Computed values

compound	system	functional	remark	outward displacement of the Al atom [Å]
surface-fluorinated α-Al<sub>2</sub>O<sub>3</sub>(0001), 10.2 F nm⁻²	top Al atom (originally bonded to 3 F and 3 O) carrying 1 OCH3 (the surface has 1 F fewer), in a rebuilt form of the surface, 1.37 nm² cell	r2SCAN+rVV10	the surface has many rebuilt forms, and lower ones may exist	0.03